Computed values

With RPA@r2SCAN, we obtain for Li₄SO₃H₄ (space group Pm) (remark: doubtful: the cell and its end members may not have kept one structure) an excess enthalpy over a mechanical mixture of Ama2 LiOH and Ama2 LiSH of 39.14 meV per atom.